First-principles data

Within rev-vdW-DF2, CH2N adsorbed on Ru(0001) (remark: this method missed its lab check) is found to have a formation energy (against CH4(g), NH3(g) and H2(g)) of 0.42 eV.
a lone Cu adatom at a step of Rh(100) whose edge runs along a close-packed row was studied in PBEsol (remark: the same calculation in r2SCAN+rVV10 missed its lab check on barriers), where its hopping barrier on the upper terrace equals 0.696 eV, its hopping barrier along the step's foot equals 0.533 eV, its barrier for descending the step by a hop, from its upper edge equals 0.945 eV, its Ehrlich-Schwoebel barrier by a hop (descent saddle less terrace saddle) equals 0.282 eV, its barrier for descending the step by exchange, from its upper edge equals 1.456 eV and its Ehrlich-Schwoebel barrier by exchange (descent saddle less terrace saddle) equals 0.793 eV.
Within LDA, wurtzite GaN co-doped with Be (8.33% of cation sites) and Ti (8.33% of cation sites) (fully relaxed, single Ga$_{40}$Be$_{4}$Ti$_{4}$N$_{48}$ SQS) (remark: the same calculation in r2SCAN+rVV10 missed its lab check) is found to have an optical permittivity perpendicular to c of 6.01 and an optical permittivity along c of 6.32.
Within HSE06 ΔSCF, an In atom (bonded to 5 O at 2.16 to 2.38 Å and 1 N at 2.21 Å; bonded to the added N; 1.0 Å into the amorphous InGaZnO4 from the interface) at an O vacancy with added NH (charge 0; 1.2 Å into the amorphous InGaZnO4 from the interface) in a stack of Al$_{2}$O$_{3}$ on InGaZnO$_{4}$ (both amorphous) (remark: atoms' shifts narrowly missed their lab check; one small model of the interface) is found to have a core-level In 3d binding-energy shift (relative to the mean line inside the amorphous InGaZnO4 without the defect) of -0.27 eV.
Within B3LYP-D4/C-PCM, the fifth intermediate in the aqueous cleavage of the Si-O bond of Si(NH2)3-OSiH3 (a cluster model of silicon oxynitride) by water (helped by H3PO4) (3 further explicit waters, etchant at 1 mol/L, associative path; at this point: adduct) is found to have a Si-O distance (bond to the leaving group) of 1.719 Å.
Within r²SCAN, an O atom (neighbours Ga at 1.85 Å (which has 3 O), Zn at 1.94 Å (4 O), In at 2.19 Å (6 O), Zn at 2.34 Å (4 O); 2.92 Å from the defect) at an O vacancy (charge +1; the missing O was bonded to 2 Ga and 1 Zn; nearest metals Ga at 1.8 Å, Ga at 2.0 Å, Zn at 2.5 Å, Zn at 3.1 Å and In at 3.3 Å) in amorphous phase of InGaZnO$_{4}$ (270 K/ps quench) (remark: a learned potential made the glass; this form is never the stable one in HSE06) is found to have a net s spin on the atom (in its PAW sphere) of 0.003 electrons and a net p spin on the atom (in its PAW sphere) of 0.037 electrons.
The reaction Mo(NMe2)4 → C8H23MoN4* + H* (by C-H scission, on the surface's metal atoms; Mo(NMe2)4 = tetrakis(dimethylamido)molybdenum) at a full inhibitor layer of butanethiol (bound by BuSH → C4H9S* + ½ H2; 5.6 per nm²) on bare TiN(100) (1.78 nm² cell, gas at 10 Pa) was studied in transition-state theory on optB88-vdW//r²SCAN+rVV10 (remark: not checked against measurements; from a constrained structure, not a true saddle; its electronic state is in doubt; the reference layer relaxed to a lower form; with estimated vibrations), where its Arrhenius activation energy of the reaction from the adsorbed state (250 °C) equals 6.39 eV, its log10 of the rate constant of the reaction from the adsorbed state in s⁻¹ (250 °C) equals -53.5 and its log10 of the reaction probability per collision (250 °C) equals -65.5.
Within transition-state theory on r²SCAN+rVV10, the reaction MoO2Cl2 → MoO2Cl* + Cl* at a full inhibitor layer of ethanol (bound by EtOH → C2H5O* + ½ H2; 4.2 per nm²), less one molecule per cell, on clean Pt(111) (1.67 nm² supercell, gas pressure 10 Pa) (remark: not checked against measurements; a lower path may exist; from a constrained structure, not a true saddle; the top may be a constrained point on the way into the layer; with estimated vibrations) is found to have a Arrhenius activation energy of the reaction from the adsorbed state (400 °C) of 0.74 eV, a log10 of the prefactor of the reaction from the adsorbed state in s⁻¹ (400 °C) of 13.6, a log10 of the rate constant of the reaction from the adsorbed state in s⁻¹ (400 °C) of 8.0, a log10 of the reverse rate constant in s⁻¹ (400 °C) of 6.3 and a log10 of the forward rate per site in s⁻¹, ignoring the reverse reaction (400 °C) of 2.6.
Within HSE06, H_i defect in amorphous In-Ga-Zn oxide, cation ratio In:Ga:Zn = 2:2:1 (sample #7 (168 atoms), Fermi level at the CBM, relative to ½H$_{2}$) (remark: a learned potential made the glass; the activation energy is too high, to judge by measurements) is found to have a lowest formation energy plus long-range migration barrier (charge +1) of 0.31 eV.
a free-standing ($\bar{2}$01) nanosheet of β-Ga$_{2}$O$_{3}$ (C2/m) containing 6 layers of cations (4 H$_{2}$O adsorbed per side per 45 Å², (2×1) surface unit cell, indices of the 12.2 × 3.0 × 5.8 Å bulk cell) was studied in r²SCAN on r²SCAN+rVV10 geometries (remark: the same calculation in r2SCAN+rVV10 missed its lab check), where its surface energy (mean of both faces, relative to the crystal and free H2O at 0 K) equals -0.66 J/m2 and its energy change from the bare film (per H2O taken up, negative if favorable) equals -1.219 eV.
A Zn atom (bonded to 4 O; 2.68 Å from the defect) (the lower in coupling of 2 such) at interstitial H (charge +1; as a hydroxyl; nearest metals Zn at 2.5 Å, Zn at 2.5 Å, Zn at 2.5 Å, Zn at 2.6 Å and Zn at 2.7 Å) in amorphous In-Zn oxide (In:Zn = 1:3) was studied in r²SCAN (remark: such values missed their lab check; a learned potential made the glass; the sign means little, as η is near 1), where its quadrupole coupling C_Q of ⁶⁷Zn equals -16.6 MHz and its field-gradient asymmetry η equals 0.95.
Within RPBE//rev-vdW-DF2, Ta(CH$_{3}$)$_{4}$Cl* + H* → Ta(CH$_{3}$)$_{3}$Cl* + CH$_{4}$* on Al-terminated Al$_{3}$Ta(110) (remark: a lower path, on which other bonds change too, may exist; a lower minimum lies just before the saddle) is found to have an activation barrier from the separately adsorbed reactants of 0.40 eV.
Within transition-state theory on optB88-vdW//r²SCAN+rVV10 (no better than guessing on published processes), the initial uptake of (tert-butylimido)tris(dimethylamido)tantalum after the inhibitor aniline (100 Pa; a full layer wherever it stays) on clean (0001) surface of ruthenium in comparison with amorphous SiO$_{2}$ bearing 4.1 OH per square nanometer (at 10 Pa precursor) (remark: r2SCAN+rVV10 missed its lab check on sticking probabilities; first steps on ideal surfaces, not a film's selectivity; one patch of a glass that a learned potential made; the slab has a lower form; this approach missed its lab check on selectivity; uptake on Ru(0001) is rough) is found to have a log10 of the uptake rate on Ru(0001) over that on SiO2 (150 °C) of -4.6, a log10 of the uptake rate on Ru(0001) over that on SiO2 (250 °C) of -5.9 and a log10 of the uptake rate on Ru(0001) over that on SiO2 (350 °C) of -6.7.
an O vacancy near the interface of amorphous Al2O3 on amorphous In3GaZn2O8 (5.4 Å into the amorphous In3GaZn2O8 from interface 1, at a site bonded to 3 In + 1 Zn) was studied in HSE06 (remark: one site in one model; one charge is only metastable; the glass itself may hold the carrier; a nearby site is lower; a lower state of another sort isn't counted; a charge may be bound only by the small cell; a lower structure may be missing; this method missed its lab check), where its transition level above valence band of amorphous In3GaZn2O8 (+2/+1) equals 2.45 eV, its transition level below conduction band of amorphous In3GaZn2O8 (+2/+1) equals -0.19 eV, its transition level above valence band of amorphous Al2O3 (+2/+1) equals 2.32 eV and its transition level below conduction band of amorphous Al2O3 (+2/+1) equals 3.12 eV.
Within r²SCAN on HSE06 geometries, $\mathrm{Al_{Ti}}$ in tetragonal SrTiO$_{3}$ in #140 (charge 0, spin 1/2, about C1 symmetry, nucleus: O with 1 Al at 1.90 Å, 1 Ti at 1.96 Å and 4 Sr at 2.75 to 2.78 Å, 2.61 Å from the atom with the most spin) (remark: this charge is never the stable one; some of the distortion may be the host's own; in a test radical the isotropic part was over 25% off the all-electron value) is found to have an isotropic ¹⁷O hyperfine coupling a of -18.2 MHz and an axial ¹⁷O hyperfine coupling b (A∥ = a + 2b) of -18.9 MHz.
The reaction MoCl5 → MoCl4* + Cl* at a full inhibitor layer of acetylacetone (enol) (bound by Hacac + OH* → C5H7O2* + H2O; 3.1 per nm²) on amorphous Ta$_{2}$O$_{5}$ film surface with an areal OH density of 4.7/nm² (in-plane cell area 1.27 nm²) was studied in r²SCAN+rVV10 (remark: not checked against measurements; a product has no bond to the surface, and might desorb; a surface atom is drawn up, over an unknown barrier; one patch of a glass that a learned potential made; other bonds change too; the slab has a lower form), where its reaction energy (from the separated reactants to the adsorbed products) equals -2.48 eV.
the gas-phase reaction SbH2(nPr) → SbH2 + nPr was studied in a collision-limit estimate on r²SCAN-D4//PBE0-D3(BJ) (remark: not checked against measurements), where its log10 of an upper bound on the high-pressure rate constant in s⁻¹ (200 °C) equals -3.5, its log10 of an upper bound on the high-pressure rate constant in s⁻¹ (300 °C) equals 0.4 and its log10 of an upper bound on the high-pressure rate constant in s⁻¹ (400 °C) equals 3.1.
Within harmonic transition-state theory on RPBE//rev-vdW-DF2, splitting of chemisorbed CH$_{3}$O into adsorbed CH$_{3}$ and an oxygen adatom on Si-terminated WSi$_{2}$(112) with the tetragonal structure (remark: the surface itself rearranges) is found to have a log10 of the forward rate constant in s⁻¹ (200 °C) of -7.9, a log10 of the forward rate constant in s⁻¹ (300 °C) of -4.1, a log10 of the forward rate constant in s⁻¹ (400 °C) of -1.4 and a log10 of the backward rate constant in s⁻¹ (300 °C, per site at unit coverages) of -11.9.
Within HSE06, O at an interstitial site in amorphous In-Zn oxide (In:Zn = 2:1 at. ratio) (at a site where it rests at charge 0 as a peroxide ion, with O bonded to In at 2.26 Å, In at 2.31 Å, In at 2.34 Å, and O bonded to In at 2.22 Å, In at 2.33 Å, Zn at 2.47 Å, Fermi level at the conduction band minimum, against ½O2) (remark: a learned potential made the glass; not checked against measurements, and a related check on crystals missed; one site in one model) is found to have a formation energy (charge 0) of 0.54 eV and a formation energy (charge -2) of -0.71 eV.
Within transition-state theory on r²SCAN+rVV10, tetrakis(dimethylamido)hafnium adsorbed on a full inhibitor layer of ethanethiol (bound by EtSH → C2H5S* + ½ H2; 6.1 per nm²), less one molecule per cell, on clean W(110) (1.48 nm² supercell, gas pressure 10 Pa) (remark: not checked against measurements; with estimated vibrations) is found to have a log10 of the equilibrium fractional coverage by the intact molecule, ignoring reactions (250 °C) of -9.4.
Within rev-vdW-DF2, Al(CH3)Cp adsorbed on Al-terminated RuAl(100) (remark: this method missed its lab check) is found to have a formation energy (against Al(s), CH4(g) and H2(g)) of 5.45 eV.
Within rev-vdW-DF2, the adsorbed H atom on suspended monolayer GeSe with the puckered, black-phosphorus-like structure (remark: a carrier spreads over the cell; its spin or shape changed in this method; not checked against measurements) is found to have a binding energy of the free neutral atom to the sheet (positive if bound) of 1.44 eV.
non-resonant production of the Ta⁺/H⁻ ion pair by electron impact on gaseous TaH was studied in ωB97M-V//ωB97X-D3(BJ) (remark: not checked against measurements; includes a large, rough spin-orbit shift; a ground state's spin is unsure; an atom's spin-orbit lowering may be too small), where its thermochemical threshold energy at 0 K equals 9.28 eV.
Within PBEsol, off-center substitutional C at the V site in VSi$_{2}$ in #180 (remark: not checked against measurements) is found to have a formation energy relative to that of C's most stable site (extreme V-rich limit, where a native defect costs no energy) of 3.89 eV, a formation energy relative to that of C's most stable site (extreme Si-rich limit, where a native defect costs no energy) of 0.00 eV and a formation energy relative to that of C's most stable site (chemical potentials midway between their two extremes) of 1.68 eV.